DFT results

PBEsol+DMFT gives HfVNi4 (Pmmn) a largest persistent d-electron local moment in the paramagnet of 0.154 Bohr magnetons, a maximum instantaneous local moment of a d shell of 1.875 Bohr magnetons and a quasiparticle mass enhancement 1/Z of 1.316.

PET-OMat-S (machine-learned potential) predicts that Pt2PdSi2 (P4/mbm) has a minimum optical phonon frequency ω_min at the Γ point (imaginary modes negative) of 41.50 cm-1.